Calculated properties

CoPd2ZrO6 (Cm) / r2SCAN+U / volume 11 Å³/atom
Mo2O3 (P6322) / r2SCAN+U / density 6.78 g/cm³ / energy above competing phases 106 meV/atom
Sn2Co21B6 (Fm-3m), double counting: fixed, bands: pbesol, kelvin: 600 / PBEsol+DMFT at 600 K with a fixed double counting, paramagnetic / paramagnet's gap by DMFT 0.0 eV / mass enhancement by DMFT 1.79 / electronic heat capacity coefficient γ by DMFT, per formula unit 267.6 mJ/(mol K²) / paramagnet's largest lasting local moment along one axis by DMFT 0.74 μB / largest instantaneous local moment along one axis by DMFT 1.65 μB
monoclinic Pb3P2O8 / DFT (r2SCAN) / theoretical band gap 4.1 eV
Sn3Mg2O8 (P63mc) / hybrid DFT (HSE06) / theoretical band gap 4.0 eV
Sc2MnBaS5 (Cmcm) / DFT (r2SCAN) / largest atomic moment 4.26 μB / magnetisation 0.00 T / lead of parallel spins over the best other order -7 meV per magnetic atom
CuCrVSe4 (Imma) / r2SCAN+rVV10 / magnetic moment 0.6 μB/atom
Fe3TiC (Pm-3m) / DFT (PBEsol) / density 7.45 g/cm³ / energy above competing phases 43 meV/atom / states at Fermi level 0.48 per eV per atom
PaInO4 (P2/c) / DFT (r2SCAN) / formation energy -3.0 eV/atom
PdFe4Mn3 (P4mm) / DFT (r2SCAN) / volume 13 Å³/atom
MgSiO3 (Pnma) / hybrid DFT (HSE06) / theoretical least direct gap 6.57 eV [observed: MgSiO3 (enstatite, Pbca): band gap = 8.8 eV (300 K, normal-incidence specular reflectance)]
V5Mg2O8 (P42/mmc) / r2SCAN+U / shear modulus 110 GPa / Young's modulus 277 GPa
GaFeGe2 (P-3m1) / DFT (r2SCAN) / magnetic moment 0.0 μB/atom
Co2TaZr (P21/m) / DFT (PBEsol) / formation energy -0.3 eV/atom
TcSrO3 (Cmc21) / hybrid DFT (HSE06) / volume 13 Å³/atom
Mo2Hf2C3 (C2/m) / DFT (r2SCAN) / bulk modulus 223 GPa
CaFe2(CO3)4 (P-1) / r2SCAN+U / theoretical band gap 2.3 eV
PdVSe4 (R-3m), double counting: fixed, bands: r2scan, kelvin: 600 / r2SCAN+DMFT at 600 K with a fixed double counting, paramagnetic / paramagnet's gap by DMFT 0.0 eV / paramagnet's largest lasting local moment along one axis by DMFT 0.88 μB / largest instantaneous local moment along one axis by DMFT 1.93 μB
WZrTe4 (P-6m2) / r2SCAN+rVV10 / volume 28 Å³/atom
MoLaN3 (C2/c), (110) surface plane / DFT (r2SCAN) / surface energy 0.8 J/m2
Zn3ZrS5 (P3m1), no spin / r2SCAN+rVV10 / density 4.03 g/cm³ / cohesive energy 4.15 eV/atom / states at Fermi level 0.114 per eV per atom
Ba2Tc2O11P2 (R-3m) / hybrid DFT (HSE06) / theoretical band gap 2.9 eV
NiGeF7 (I4/m) / r2SCAN+U+rVV10 / density 4.29 g/cm³ / states at Fermi level 0.034 per eV per atom
KNaBi4V2O12 (P1) / r2SCAN+rVV10 / volume 16 Å³/atom
Ti2SiO6 (I-4) / DFT (r2SCAN) / formation energy -3.2 eV/atom
Ni3Co3Mo (P21/m) / DFT (r2SCAN) / volume 11 Å³/atom
NiBTe3 (R-3) / r2SCAN+rVV10 / formation energy -0.1 eV/atom
TiNaKF6 (Pna21) / DFT (r2SCAN) / volume 15 Å³/atom
Ni4BaO8 (P-3m1) / r2SCAN+U / density 4.85 g/cm³ / energy above competing phases 79 meV/atom
Ba2Ru3O9 (I23) / DFT (r2SCAN) / formation energy -1.8 eV/atom
BaNiTe3 (P-1) / DFT (r2SCAN) / formation energy -0.8 eV/atom
TiBaHO2 (P63/mmc) / DFT (r2SCAN) / magnetic moment 0.0 μB/atom